## AGS (AgGaS₂) in Pmn2₁, (100) surface plane, thickness t = 3.9 Å
PBEsol results
ionization potential: 5.6 eV

## scandium aluminate perovskite, substitutional nickel impurity at the aluminum site (Ni_Al), 1 in every 8 substituted
WC results
remark: doubtful: it includes the strain energy of another functional's geometry
ΔE_sub: 6.3 eV

## CsC8 in P6/mmm
PBEsol results
N(E) within ~0.2 eV of E_F: 0.217 states/eV per atom

## (112̄0)-oriented ordered Mg₀.₂₅Cd₀.₅Hg₀.₂₅Te surface in R3m, thickness t = 6.9 Å
r2SCAN results
ionization potential: 5.5 eV

## Hf3Zr2CN4 in I4/mmm, (110) surface, 9.1 Å film
HSE12s results
N(E) within ~0.2 eV of E_F: 0.273 states/eV per atom

## (112̄0)-oriented Ta₂MoN₃ surface in P6̄m2, thickness t = 4.4 Å
HSE06 results
E_vac − E_F: 4.0 eV

## AlGa3Se4TeS in Pm
r2SCAN results
volume: 28 Å3/atom

## SrRuCuO₅ in C2/c, neutral ruthenium antisite on the copper site (Ru_Cu), 32 atoms per supercell
r2SCAN results
N(E) within ~0.4 eV of E_F: 0.644 states/eV per atom